First-principles data

Formula, Symmetry, Case, Method, Result
MoSi4Ti2W, Pmm2, -, PBEsol, maximum first-shell W–neighbour separation r_max 3.050 Å
TiV2WN4, Pmm2, -, PBE, maximum first-shell W–neighbour separation r_max 2.124 Å
W2RuFe3, Ama2, -0.5% biaxial strain in the (010) plane, PBEsol, maximum first-shell W–neighbour separation r_max 2.928 Å; strain along the (010) plane normal 0.370 %
WNiSi, Amm2, -, PBE, maximum first-shell W–neighbour separation r_max 2.963 Å